Computed values

[rSCAN] MgGeO3 in P21/m (remark: doubtful: it includes the strain energy of another functional's geometry): E_f = -2.30 eV per atom [measured: MgGeO3 (phase not stated): formation enthalpy -1208.3 kJ/mol (298 K)]
[AM05] Ag₅Cu₃ in #123 (remark: doubtful: it includes the strain energy of another functional's geometry): E_f = 0.05 eV per atom